Calculated properties

SevenNet-0 (machine-learned potential) predicts that the (100) surface of Rb2AgVSe4 (Fddd) (7.4 Å film) has a γ_surf of 0.6 J m-2.
PET-OMat-S (machine-learned potential) gives the Ni3Sn-type Pt3U(0001) surface (7.4 Å slab) a γ_surf of 1.2 J m-2.
DFT-PBEsol gives a (001) film of TaNb11 (about 15 Å thick) a work function Φ of 3.7 eV.
DFT-r2SCAN predicts that Pd7Sn (Fm-3m) has a lattice parameter a of 7.919 Å.